{"compound": "Sr3InO", "space_group": "Pm-3m", "method": "AM05", "density of states within about 0.4 eV of the Fermi level [states/eV per atom]": 0.671}
{"compound": "ScPt6Zn", "space_group": "P4/mmm", "system": "Ag substituting for Zn, 1 in 4", "method": "HSE06 hybrid DFT", "density of states within about 0.4 eV of the Fermi level [states/eV per atom]": 0.605}
{"compound": "Ni6Cu5Al", "space_group": "Immm, No. 71", "system": "Ag on the Cu site (AgCu) (site 3 of 3), 1 in 15", "method": "r2SCAN meta-GGA", "density of states within about 0.4 eV of the Fermi level [states/eV per atom]": 1.025}
{"compound": "Ti2RhNiSb2", "space_group": "R3m, No. 160", "method": "vdW-DF-cx", "density of states within about 0.4 eV of the Fermi level [states/eV per atom]": 0.970}
{"compound": "Sc8GaB18", "space_group": "C2/c, No. 15", "system": "middle pair", "method": "r2SCAN meta-GGA", "density of states within about 0.4 eV of the Fermi level [states/eV per atom]": 0.251, "interaction energy of the pair (negative for attraction) [eV]": -0.001}
{"compound": "platinum ditelluride", "space_group": "P-3m1, No. 164", "system": "Cd on the Pt site (CdPt), 1 in 9", "method": "r2SCAN meta-GGA", "density of states within about 0.4 eV of the Fermi level [states/eV per atom]": 0.387}
{"compound": "TaW3S2Se6", "space_group": "P3m1, No. 156", "system": "neutral Se vacancy (VSe) (site 2 of 6), 36-atom cell", "method": "GFN1-xTB (tight binding)", "remark": "doubtful: the average over energy may be far from the value at the Fermi level itself, and can even change the other way", "density of states within about 0.4 eV of the Fermi level [states/eV per atom]": 0.350}
{"compound": "Mg6RhAg", "space_group": "I4/mmm", "system": "neutral Ag vacancy, 72-atom cell", "method": "HISS", "density of states within about 0.4 eV of the Fermi level [states/eV per atom]": 0.282}
{"compound": "Zr4PtAg", "space_group": "P4/mmm", "system": "neutral Pt-on-Ag antisite, 24-atom cell", "method": "optB88-vdW", "density of states within about 0.4 eV of the Fermi level [states/eV per atom]": 0.690}
{"compound": "LaPd4P2", "space_group": "P42/mnm", "method": "r2SCAN meta-GGA", "density of states within about 0.4 eV of the Fermi level [states/eV per atom]": 0.597}
{"compound": "ZrCuGa", "space_group": "F-43m, No. 216", "system": "Ti on the Zr site (TiZr), 1 in 8", "method": "GGA-PBEsol", "density of states within about 0.4 eV of the Fermi level [states/eV per atom]": 0.244}
{"compound": "Pd5AgZn4", "space_group": "P4/mmm, No. 123", "method": "r2SCAN meta-GGA", "density of states within about 0.4 eV of the Fermi level [states/eV per atom]": 0.248}
{"compound": "PtNiAl3", "space_group": "P3m1, No. 156", "system": "neutral Al vacancy (VAl) (site 6 of 9), 45-atom cell", "method": "SCAN+rVV10", "density of states within about 0.4 eV of the Fermi level [states/eV per atom]": 0.274}
{"compound": "TaTiFe", "space_group": "Imma", "method": "r2SCAN meta-GGA", "density of states within about 0.4 eV of the Fermi level [states/eV per atom]": 0.730, "spin polarisation near the Fermi level [%]": 33.82, "shear modulus (Hill average) [GPa]": 79.63, "Young's modulus (Hill average) [GPa]": 206.2, "largest spin moment on one atom [μB]": 1.917, "Poisson's ratio (Hill average)": 0.295}
{"compound": "V2AlN", "space_group": "P6_3/mmc, No. 194", "system": "neutral Al vacancy (Vac_Al), 32-atom cell", "method": "MS-B86bl", "density of states within about 0.4 eV of the Fermi level [states/eV per atom]": 0.667}
{"compound": "Nb3Ir", "space_group": "Pm-3n, No. 223", "method": "SOGGA11", "remark": "doubtful: the average over energy may be far from the value at the Fermi level itself, and can even change the other way", "density of states within about 0.4 eV of the Fermi level [states/eV per atom]": 0.744}